Simulation summary

Q: What does PBE give for IrAgCu2 (P2/m)?
A: The formation energy per atom is 0.23 eV/atom.

Q: What does PBEsol give for a nanosheet of boron nitride (+1.5% in-plane biaxial strain)?
A: The lowest zone-center optical phonon frequency (negative if imaginary) is 805.0 cm^-1.

Task: estimate the LDA result for CuSn3O4 (P4mm) (+0.5% (001) biaxial strain).
Answer: electronic density of states near the Fermi level (within about 0.2 eV) 0.224 states/eV per atom

Task: estimate the PBE+D3(BJ) result for Zn2PCl (P3m1) (+1.5% (0001) biaxial strain).
Answer: cell volume per atom 22.5 Å³/atom

Q: What does PBE give for a sheet of GaN?
A: The average in-plane Young's modulus Y_2D is 110.0 N/m.

Task: estimate the PBE result for In2GaSeS3 (P3m1) (P = 6 GPa).
Answer: electronic density of states near the Fermi level (within about 0.2 eV) 0.456 states/eV per atom

Q: What does PBEsol give for zirconium oxide (P3_121)?
A: The density is 2.714 g/cm^3, the average nearest-neighbour interatomic distance is 1.956 Å, the unit cell dimension a is 6.197 Å, the c-axis length is 6.800 Å and the average nearest-neighbor distance at the 4-coordinate Zr site is 1.956 Å.
Experimentally, ZrO2 (phase not stated) has a density of 6000 kg/m³ (engineering ceramic).

Q: What does PBEsol give for YSc4AlN6 (P4mm) (-2% (001) biaxial strain)?
A: The strain energy E_s is 11.48 meV per atom and the average of the two in-plane principal stresses (tension taken as positive) is -8.069 GPa.

Task: estimate the Tersoff (force field) result for SiGe (Iba2) (+3.6% (001) biaxial strain, out-of-plane dimension fixed).
Answer: strain energy E_s 28.24 meV per atom and average of the two in-plane principal stresses (tension taken as positive) 5.958 GPa

Task: estimate the PET-OMAD-S+D3(BJ) (machine-learned potential) result for BaSr2Sn3O9 (P4/mmm) (-0.8% biaxial strain in the (001) plane).
Answer: strain energy E_s 1.914 meV per atom and average of the two in-plane principal stresses (tension taken as positive) -2.930 GPa

Q: What does r²SCAN+rVV10 give for WPCl (P-6m2) (at 1 GPa)?
A: The electronic density of states near the Fermi level (within about 0.2 eV) is 0.584 states/eV per atom.

Task: estimate the PBE result for GeSi4C5 (Cm).
Answer: orientationally averaged effective hole mass (harmonic average) 0.467 m_0

Q: What does WC give for TiSiO4 (Cmmm) (remark: doubtful: it includes the strain energy of another functional's geometry)?
A: The formation energy per atom is -2.90 eV/atom.

Q: What does PBEsol give for a sheet of PbO?
A: The electron affinity (EA) is 2.05 eV.

Q: What does PET-OMat-S (machine-learned potential) give for Ti3Ru5RhAl3 (P4mm) (+3% uniaxial strain parallel to [100])?
A: The cell volume per atom is 14.3 Å³/atom.

Q: What does PBE give for Co2PdNi4 (R-3m) (+2.4% (0001) biaxial strain) (remark: doubtful)?
A: The net magnetization is 0.92 μ_B/atom.

Task: estimate the PW91 result for BaCd2Sb2 (P-3m1) (remark: doubtful).
Answer: electronic density of states near the Fermi level (within about 0.2 eV) 0.046 states/eV per atom

Task: estimate the PET-MAD-S 1.6 (machine-learned potential) result for NbP (I41md) (+1% biaxial strain in the (100) plane).
Answer: lowest zone-center optical phonon frequency (negative if imaginary) 172.3 cm^-1

Task: estimate the PBEsol result for PtAu (R-3m).
Answer: cell volume per atom 15.9 Å³/atom

Task: estimate the PBEsol result for SrCd2As2 (P-3m1) (-1.2% (0001) biaxial strain).
Answer: strain along the (0001) plane normal 0.855 %

Q: What does r²SCAN give for Fe3PtB4 (Imm2)?
A: The calculated energy gap is 0.00 eV.

Q: What does PBEsol give for Pt2CuAl (P4/mmm)?
A: The electronic density of states near the Fermi level (within about 0.2 eV) is 0.187 states/eV per atom and the mean magnitude of the group velocity on the Fermi surface is 6.036 10⁵ m/s.

Q: What does HSE06@PBE give for In2GeSiO7 (Cm)?
A: The calculated energy gap is 4.24 eV.

Task: estimate the PBEsol result for Y2GeMoS8 (I-4m2) (-3% (001) biaxial strain).
Answer: unit cell dimension a 8.636 Å, c-axis length 7.480 Å, density 3.588 g/cm^3, average nearest-neighbour interatomic distance 2.275 Å, shortest center-to-vertex distance in the Mo coordination polyhedron 2.163 Å and d_max from Mo to its first coordination shell 2.163 Å